{"compound": "InGa5As2P4", "space_group": "P1", "method": "PET-OMAD-S (machine-learned potential)", "polycrystalline P-wave velocity [km/s]": 5.096, "transverse acoustic velocity vT in polycrystalline form [km/s]": 2.873, "Debye temperature (elastic) [K]": 340.8}
{"compound": "cubic perovskite potassium bismuthate", "method": "MACE-MPA-0 (machine-learned potential)", "polycrystalline P-wave velocity [km/s]": 4.862, "transverse acoustic velocity vT in polycrystalline form [km/s]": 2.879, "Debye temperature (elastic) [K]": 376.9}
{"compound": "YLuV2O8", "space_group": "I-4", "method": "DFT-PBE", "polycrystalline P-wave velocity [km/s]": 6.212, "transverse acoustic velocity vT in polycrystalline form [km/s]": 3.192, "Debye temperature (elastic) [K]": 466.2}
{"compound": "Y3ThN4", "space_group": "Pm-3m", "method": "DFT-PBEsol", "polycrystalline P-wave velocity [km/s]": 6.555, "transverse acoustic velocity vT in polycrystalline form [km/s]": 3.839, "Debye temperature (elastic) [K]": 513.2}